DFT results

amorphous phase of InGaZnO4 (3 K/ps quench), interstitial H (charge 0; as H on metal; nearest metals Zn at 1.7 Å, Zn at 1.7 Å, Ga at 2.8 Å, In at 3.1 Å and In at 3.2 Å)
functional: LAK on r2SCAN geometries
remark: not checked against measurements; a learned potential made the glass; the structure isn't a minimum in HSE06; this form is never the stable one in HSE06
second-moment width √M2 of the full In, Ga and H ESR hyperfine envelope: 15.9 mT
RMS field spread σB of the whole In, Ga and H EPR hyperfine pattern about its center of gravity (largest single-nucleus contribution excluded): 10.4 mT
spin participation ratio (as a fraction of a cell of about 170 atoms): 0.045

amorphous In-Ga-Zn-O (In:Ga:Zn = 1:3:6), O vacancy (charge +1; the missing O was bonded to 1 In, 2 Ga and 1 Zn; nearest metals Ga at 1.7 Å, Zn at 1.9 Å, In at 2.5 Å, Ga at 2.7 Å and Ga at 3.0 Å)
functional: HSE06 on r2SCAN geometries
remark: not checked against measurements; a learned potential made the glass; it may ionize in a larger cell; this form is never the stable one in HSE06
second-moment width √M2 of the full In, Ga and H ESR hyperfine envelope: 60.5 mT
RMS field spread σB of the whole In, Ga and H EPR hyperfine pattern about its center of gravity (largest single-nucleus contribution excluded): 23.5 mT
spin participation ratio (as a fraction of a cell of about 150 atoms): 0.105

amorphous In-Ga-Zn oxide (In:Ga:Zn = 1:2:1), O vacancy holding one H (charge 0; as H on metal; the missing O was bonded to 2 In, 1 Ga and 1 Zn; nearest metals In at 1.7 Å, Zn at 1.9 Å, Ga at 2.5 Å, In at 2.7 Å and Zn at 3.9 Å)
functional: DFT (r2SCAN)
remark: not checked against measurements; a learned potential made the glass; this form is never the stable one in HSE06
second-moment width √M2 of the full In, Ga and H ESR hyperfine envelope: 303.3 mT
RMS field spread σB of the whole In, Ga and H EPR hyperfine pattern about its center of gravity (largest single-nucleus contribution excluded): 23.7 mT
spin participation ratio (as a fraction of a cell of about 170 atoms): 0.056

a-GaZnO (Ga:Zn = 1:1), O vacancy (charge +1; the missing O was bonded to 1 Ga and 2 Zn; nearest metals Ga at 1.6 Å, Zn at 1.9 Å, Zn at 1.9 Å, Zn at 3.4 Å and Zn at 3.5 Å)
functional: HSE06 on r2SCAN geometries
remark: not checked against measurements; a learned potential made the glass; this form is never the stable one in HSE06
second-moment width √M2 of the full In, Ga and H ESR hyperfine envelope: 27.4 mT
RMS field spread σB of the whole In, Ga and H EPR hyperfine pattern about its center of gravity (largest single-nucleus contribution excluded): 4.7 mT
spin participation ratio (as a fraction of a cell of about 160 atoms): 0.064

amorphous In-Ga oxide (In:Ga = 1:5), O vacancy holding one H (charge 0; as H on metal; the missing O was bonded to 1 In and 2 Ga; nearest metals Ga at 1.8 Å, In at 2.1 Å, Ga at 2.7 Å, Ga at 3.5 Å and Ga at 3.6 Å)
functional: LAK on r2SCAN geometries
remark: not checked against measurements; a learned potential made the glass; it may ionize in a larger cell; this form is never the stable one in HSE06
second-moment width √M2 of the full In, Ga and H ESR hyperfine envelope: 532.9 mT
RMS field spread σB of the whole In, Ga and H EPR hyperfine pattern about its center of gravity (largest single-nucleus contribution excluded): 32.9 mT
spin participation ratio (as a fraction of a cell of about 180 atoms): 0.043

amorphous In-Ga-Zn-O (In:Ga:Zn = 5:1:6), O vacancy holding one H (charge 0; as H on metal; the missing O was bonded to 2 In and 2 Zn; nearest metals In at 1.8 Å, In at 2.0 Å, In at 2.5 Å, Zn at 2.5 Å and Zn at 2.8 Å)
functional: DFT (r2SCAN)
remark: not checked against measurements; a learned potential made the glass; it may ionize in a larger cell; this form is never the stable one in HSE06
second-moment width √M2 of the full In, Ga and H ESR hyperfine envelope: 285.9 mT
RMS field spread σB of the whole In, Ga and H EPR hyperfine pattern about its center of gravity (largest single-nucleus contribution excluded): 82.0 mT
spin participation ratio (as a fraction of a cell of about 160 atoms): 0.073

amorphous In-Ga-Zn-O (In:Ga:Zn = 3:2:1), O vacancy (charge +1)
functional: DFT (r2SCAN)
remark: not checked against measurements; a learned potential made the glass; such forms are almost never the stable ones; most sites may ionize in a larger cell
square root of the second central moment of the full In, Ga and H EPR hyperfine pattern (mean over 17 sites): 186.1 mT
SD of the complete ESR hyperfine pattern from In, Ga and H (minimum of 17 sites): 37.8 mT
maximum standard deviation of the full EPR spectrum due to In, Ga and H hyperfine coupling among 17 sites: 451.8 mT
site-to-site scatter (1σ, 17 sites) in the standard deviation of the entire EPR pattern arising from In, Ga and H hyperfine interactions: 122.7 mT

amorphous In-Ga-Zn oxide (In:Ga:Zn = 2:1:2), interstitial H (charge 0; with a neutral H atom or a hole on O)
functional: HSE06 on r2SCAN geometries
remark: not checked against measurements; a learned potential made the glass; such forms are almost never the stable ones; most sites ionize in HSE06
square root of the second central moment of the full In, Ga and H EPR hyperfine pattern (mean over 6 sites): 20.2 mT
SD of the complete ESR hyperfine pattern from In, Ga and H (minimum of 6 sites): 16.8 mT
maximum standard deviation of the full EPR spectrum due to In, Ga and H hyperfine coupling among 6 sites: 29.3 mT
site-to-site scatter (1σ, 6 sites) in the standard deviation of the entire EPR pattern arising from In, Ga and H hyperfine interactions: 4.6 mT